DFT results

Compound  Case  Functional  Minimum Wiberg bond order between Sb and a carboxyl O of the ligand  Highest Sb–O(carboxyl) Wiberg bond order  Sb–OH Wiberg bond index  Wiberg bond index (WBI) of the Sb–water bond
neutral complex [Sb(C3H2O4)(OH)(H2O)] in water  seesaw, singlet, ligand bound by 2 carboxyl O; ligand, in any protonation state: malonate  ωB97M-V/SMD//B3LYP-D4 with no outer waters  0.49  0.54  0.75  0.23